gadolinium-doped wurtzite Al$_{0.75}$Sc$_{0.25}$N (12.5% of cation sites), unstressed single-domain crystal, disorder represented by a single Al$_{30}$Sc$_{12}$Gd$_6$N$_{48}$ quasirandom cell by r2SCAN+rVV10 (remark: this method missed its lab check) => piezoelectric constant d33 21.7 pm/V, piezoelectric constant d31 -8.4 pm/V, piezoelectric constant d15 -3.4 pm/V, piezoelectric constant d33,f of a clamped film (along c) 11.69 pm/V
reduced-density amorphous InGaZnO$_4$ (ρ = 5.53 g cm⁻³), In atom (bonded to 5 O and 1 H; to 6 O without the defect; 1.89 Å from the defect) at interstitial H (charge -1; as H on metal; nearest metals Zn at 1.7 Å, In at 1.9 Å, Zn at 2.9 Å, In at 2.9 Å and In at 3.4 Å) by DFT-r2SCAN (remark: such values missed their lab check, which had only other elements; a learned potential made the glass; usually not the lowest form at this charge) => quadrupole coupling C_Q of ¹¹⁵In -137 MHz, field-gradient asymmetry η 0.82
the gas-phase dissociative electron attachment e⁻ + GaH2Ph → GaHPh + H⁻ by PBE0-D3(BJ)//ωB97X-D3(BJ) (remark: not checked against measurements) => thermochemical threshold energy at 0 K 2.73 eV
aqueous-phase ligand exchange equilibrium [Fe(NH$_3$)$_2$(H$_2$O)$_4$]³⁺ + NH$_3$ ⇄ [Fe(NH$_3$)$_3$(H$_2$O)$_3$]³⁺ + H$_2$O by ωB97M-V/C-PCM//B3LYP-D4 with no outer waters (remark: the same calculation in ωB97M-V/SMD missed its lab check) => log10 of the binding constant at 25 °C 7.2
gaseous TeBr2, name: tellurium dibromide by binary-encounter-Bethe (BEB) theory on Hartree-Fock orbitals with an ωB97M-V threshold (remark: not checked against measurements) => electron-impact ionization rate coefficient (Maxwellian electrons, kT = 2 eV) 6.3e-16 m³/s, electron-impact ionization rate coefficient (Maxwellian electrons, kT = 3 eV) 4.4e-15 m³/s, electron-impact ionization rate coefficient (Maxwellian electrons, kT = 5 eV) 2.5e-14 m³/s, electron-impact ionization rate coefficient (Maxwellian electrons, kT = 10 eV) 1.1e-13 m³/s
zinc-blende AlP in F-43m, #216, magnesium replacing aluminum (Mg$_{Al}$) by DFT-r2SCAN => unpaired electrons (charge 0) 1, unpaired electrons (charge -1) 0.0
amorphous TiN with one Ti atom replaced by Mo, unweighted average over sites by RPBE on r2SCAN geometries (remark: not checked against measurements; a learned potential made the glass; sites were chosen for an easy hop of the host's atom) => binding energy to a neighbouring Ti vacancy (positive if they attract) -0.03 eV
a single Cu adatom at a close-packed step, with Mg in every second site of its edge, of Cu(100) by transition-state theory on RPBE with r2SCAN+rVV10's prefactor (remark: the same calculation in r2SCAN+rVV10 missed its lab check on barriers; the adatom is metastable, as it's lower once it enters or rearranges the surface; the added element's arrangement is assumed) => rate per path of hopping along the step's foot (25 °C) 150000 s⁻¹, rate per path of hopping along the step's foot (100 °C) 4.6e+06 s⁻¹, rate per path of hopping along the step's foot (250 °C) 2.3e+08 s⁻¹, rate per path of hopping along the step's foot (400 °C) 2e+09 s⁻¹
amorphous Al$_2$O$_3$ film on amorphous InGaZnO$_4$, In atom (bonded to 5 O at 2.00 to 2.43 Å; 2.1 Å from the defect's centre; 1.1 Å into the amorphous InGaZnO4 from the interface) at an O vacancy (charge +2; 0.4 Å into the amorphous Al2O3 from the interface) in a stack by r2SCAN ΔSCF on HSE06 geometries (remark: atoms' shifts narrowly missed their lab check; one small model of the interface; includes a wider rearrangement of the stack; atoms move off their sites) => core-level In 3d binding-energy shift (relative to the same atom without the defect) -0.02 eV
Sn substituting for one Co atom at a depth of 0.9 Å in Co/Si-terminated CoSi(100), relaxed Sn position: off-site by RPBE on rescaled rev-vdW-DF2 geometries (remark: the same calculation in rev-vdW-DF2 missed its lab check on pure metals) => segregation energy (from the like site 4.3 Å deep, negative if this site is favored) -4.21 eV
gaseous SiMe2(NiPr2), name: (diisopropylamido)dimethylsilicon by ωB97M-V//ωB97X-D3(BJ) => root-mean-square radius of the orbital emptied by vertical ionization 1.9 Å
amorphous HfO2 with 6.7 OH per nm², reaction Ru(tmm)(CO)3 → Ru(tmm)(CO)2* + CO (Ru(tmm)(CO)3 = tricarbonyl(trimethylenemethane)ruthenium) at a full inhibitor layer of acetylacetone (enol) (bound by Hacac + OH* → C5H7O2* + H2O; 3.3 per nm²), less one molecule per cell,, 1.19 nm² cell by ωB97M-V//r2SCAN+rVV10 (remark: not checked against measurements; one patch of a glass that a learned potential made) => reaction energy (from the separated reactants to the adsorbed products) 1.07 eV, reaction energy (from the separated reactants to the separated products) 0.89 eV